First-principles data

formula & method & remark & result \\
\hline
amorphous Ge$_{0.5}$S$_{0.3}$Sb$_{0.14}$Si$_{0.06}$ & r²SCAN+rVV10 & a learned potential made the glass & mass density (ρ) 4.302 g/cm³; modulus of elasticity in tension 46.8 GPa; mean coordination 3.27; average bond distance 2.448 Å; formation energy relative to the pure elements -0.0815 eV per atom \\
Fe$_{0.64}$B$_{0.17}$Ta$_{0.1}$C$_{0.09}$ glass & DFT-r2SCAN & a learned potential made the glass & mass density (ρ) 8.777 g/cm³; mean coordination 11.7; average bond distance 2.482 Å; formation energy relative to the pure elements 0.0547 eV per atom \\